Simulation summary

Q: What does DFT-r2SCAN give for FeAgZn6 in P4/mmm?
A: The ωp is 4.64 eV, the Fermi velocity vF (rms) is 5.76 ×10⁵ m/s, the interconnect figure of merit ρλ is 15.2 ×10⁻¹⁶ Ω m², the minimum unscreened plasma frequency is 2.79 eV, the maximum plasma energy ħω_p is 5.33 eV and the resistivity–mean free path product along the best axis is 12.0 ×10⁻¹⁶ Ω m².

Q: What does DFT-r2SCAN give for HfCoRhCu in Pmmm?
A: The ωp is 3.79 eV, the Fermi velocity vF (rms) is 4.46 ×10⁵ m/s, the interconnect figure of merit ρλ is 16.7 ×10⁻¹⁶ Ω m², the minimum unscreened plasma frequency is 2.88 eV, the maximum plasma energy ħω_p is 4.36 eV and the resistivity–mean free path product along the best axis is 12.3 ×10⁻¹⁶ Ω m².

Q: What does DFT-r2SCAN give for Y₂PdZn₃Al₄ in P-4m2?
A: The ωp is 5.03 eV, the Fermi velocity vF (rms) is 6.68 ×10⁵ m/s, the interconnect figure of merit ρλ is 14.0 ×10⁻¹⁶ Ω m², the minimum unscreened plasma frequency is 4.92 eV, the maximum plasma energy ħω_p is 5.09 eV and the resistivity–mean free path product along the best axis is 13.7 ×10⁻¹⁶ Ω m².

Task: estimate the DFT-r2SCAN result for Ba₂Au₄Ge₃Bi in P-4m2.
Answer: ωp 4.25 eV, Fermi velocity vF (rms) 6.34 ×10⁵ m/s, interconnect figure of merit ρλ 18.4 ×10⁻¹⁶ Ω m², minimum unscreened plasma frequency 3.12 eV, maximum plasma energy ħω_p 4.71 eV and resistivity–mean free path product along the best axis 14.8 ×10⁻¹⁶ Ω m²

Task: estimate the DFT-r2SCAN result for Y₂Ni₄ZnAs₃ in P-4m2.
Answer: ωp 4.15 eV, Fermi velocity vF (rms) 4.89 ×10⁵ m/s, interconnect figure of merit ρλ 14.3 ×10⁻¹⁶ Ω m², minimum unscreened plasma frequency 3.68 eV, maximum plasma energy ħω_p 4.37 eV and resistivity–mean free path product along the best axis 12.5 ×10⁻¹⁶ Ω m²

Q: What does DFT-r2SCAN give for LaPd4As2 in Cmmm?
A: The ωp is 4.32 eV, the Fermi velocity vF (rms) is 5.58 ×10⁵ m/s, the interconnect figure of merit ρλ is 15.8 ×10⁻¹⁶ Ω m², the minimum unscreened plasma frequency is 4.13 eV, the maximum plasma energy ħω_p is 4.47 eV and the resistivity–mean free path product along the best axis is 14.7 ×10⁻¹⁶ Ω m².

Q: What does DFT-r2SCAN give for Y2IrPd in P4/mmm?
A: The ωp is 5.60 eV, the Fermi velocity vF (rms) is 6.21 ×10⁵ m/s, the interconnect figure of merit ρλ is 10.9 ×10⁻¹⁶ Ω m², the minimum unscreened plasma frequency is 5.44 eV, the maximum plasma energy ħω_p is 5.91 eV and the resistivity–mean free path product along the best axis is 10.8 ×10⁻¹⁶ Ω m².

Q: What does DFT-r2SCAN give for LaAgGa₃ in I-4m2?
A: The ωp is 4.40 eV, the Fermi velocity vF (rms) is 7.43 ×10⁵ m/s, the interconnect figure of merit ρλ is 19.7 ×10⁻¹⁶ Ω m², the minimum unscreened plasma frequency is 3.91 eV, the maximum plasma energy ħω_p is 4.62 eV and the resistivity–mean free path product along the best axis is 19.0 ×10⁻¹⁶ Ω m².